{"compound": "exchange reaction Ti(CH3)2I2(g) + Al(CH3)3(g) → Ti(CH3)3I(g) + Al(CH3)2I(g)", "method": "transition-state theory with Eckart tunneling on ωB97M-V//ωB97X-D3(BJ)", "remark": "not checked against measurements; a lower saddle may exist; part of the path wasn't followed, so the barrier may be higher", "log10 of the rate constant in cm³ molecule⁻¹ s⁻¹ (100 °C, high-pressure limit)": -18.9, "log10 of the rate constant in cm³ molecule⁻¹ s⁻¹ (200 °C, high-pressure limit)": -18.2, "log10 of the rate constant in cm³ molecule⁻¹ s⁻¹ (300 °C, high-pressure limit)": -17.7, "log10 of the rate constant in cm³ molecule⁻¹ s⁻¹ (400 °C, high-pressure limit)": -17.4}
{"compound": "abstraction reaction Si(OCH3)4 + O → Si(OCH2)(OCH3)3 + OH in the gas phase", "method": "transition-state theory with Eckart tunneling on r²SCAN-D4//ωB97X-D3(BJ)", "log10 of the rate constant in cm³ molecule⁻¹ s⁻¹ (100 °C, high-pressure limit)": -9.2, "log10 of the rate constant in cm³ molecule⁻¹ s⁻¹ (200 °C, high-pressure limit)": -9.2, "log10 of the rate constant in cm³ molecule⁻¹ s⁻¹ (300 °C, high-pressure limit)": -9.3, "log10 of the rate constant in cm³ molecule⁻¹ s⁻¹ (400 °C, high-pressure limit)": -9.4}
{"compound": "the gas-phase abstraction Ru(cod)(CO)3 + H → Ru(cyclo[CH2CH2CHCHCH2CHCHCH])(CO)3 + H2", "system": "cod: 1,5-cyclooctadiene", "method": "transition-state theory with Eckart tunneling on ωB97M-V//ωB97X-D3(BJ)", "remark": "not checked against measurements", "log10 of the rate constant in cm³ molecule⁻¹ s⁻¹ (100 °C, high-pressure limit)": -12.9, "log10 of the rate constant in cm³ molecule⁻¹ s⁻¹ (200 °C, high-pressure limit)": -12.4, "log10 of the rate constant in cm³ molecule⁻¹ s⁻¹ (300 °C, high-pressure limit)": -12.1, "log10 of the rate constant in cm³ molecule⁻¹ s⁻¹ (400 °C, high-pressure limit)": -11.9}
{"compound": "gas-phase abstraction Rh(EtCp)(CO)2 + Br → Rh(cyclo[C(CHCH3)CHCHCHCH])(CO)2 + HBr", "method": "transition-state theory with Eckart tunneling on PBE0-D3(BJ)//ωB97X-D3(BJ)", "remark": "not checked against measurements; the pair may be trapped as a complex", "log10 of the rate constant in cm³ molecule⁻¹ s⁻¹ (100 °C, high-pressure limit)": -9.6, "log10 of the rate constant in cm³ molecule⁻¹ s⁻¹ (200 °C, high-pressure limit)": -9.6, "log10 of the rate constant in cm³ molecule⁻¹ s⁻¹ (300 °C, high-pressure limit)": -9.7, "log10 of the rate constant in cm³ molecule⁻¹ s⁻¹ (400 °C, high-pressure limit)": -9.9}